First-principles data

- In₃N₂P [P3m1, trigonal]: PET-OMat-S (machine-learned potential) E_f 0.08 eV atom⁻¹
- CsPbF3 [Amm2]: r²SCAN+D3(BJ) (remark: doubtful: it includes the strain energy of another functional's geometry) E_f -2.71 eV atom⁻¹
- S₃SeW₂ [P-3m1, trigonal], ordering with P-3m1 symmetry, 5% of pairs unlike: PET-MAD-S 1.6 (machine-learned potential) (remark: doubtful: it includes the strain energy of another functional's geometry) E_f -0.84 eV atom⁻¹
- Be₂Cd₂HgSe₅ [P3m1, trigonal]: PBE+D3(BJ) (remark: doubtful: it includes the strain energy of another functional's geometry) E_f -0.43 eV atom⁻¹
- HgGa₂S₄ (mercury thiogallate) [P-42m, tetragonal]: LDA (remark: doubtful: it includes the strain energy of another functional's geometry) E_f -0.68 eV atom⁻¹
- GeSi₄Sn₃ [P2, monoclinic]: LDA E_f 0.13 eV atom⁻¹
- CaO₂Sr [P-6m2, hexagonal]: r²SCAN+D3(BJ) (remark: doubtful: it includes the strain energy of another functional's geometry) E_f -3.06 eV atom⁻¹
- As₃NaZn₄ [P4/mmm, tetragonal]: GGA-PBEsol E_f -0.18 eV atom⁻¹
- PbSnSTe [Pmmn]: GGA-PBE E_f -0.38 eV atom⁻¹
- O₈RhSbSr₄ [C2/m, monoclinic]: r²SCAN E_f -2.41 eV atom⁻¹
- CoRuSi₄ [P4/mmm, tetragonal]: LDA E_f -0.46 eV atom⁻¹
- Ir₃RuSi₈ [Cmmm, orthorhombic]: PBE+rVV10L (remark: doubtful: it includes the strain energy of another functional's geometry) E_f -0.43 eV atom⁻¹
- NbSSe₃W [P3m1, trigonal]: r²SCAN+D3(BJ) E_f -0.87 eV atom⁻¹
- HgSe₂Te₂Zn₃ [Pmm2, orthorhombic]: PET-MAD-S 1.6+D3(BJ) (machine-learned potential) E_f -0.56 eV atom⁻¹
- GeO₆Ti₂ [C222, orthorhombic]: LAK (remark: doubtful: it includes the strain energy of another functional's geometry) E_f -2.78 eV atom⁻¹
- Be₃Hg₂S₂Se₃ [R3m, rhombohedral]: GGA-PBEsol E_f -0.48 eV atom⁻¹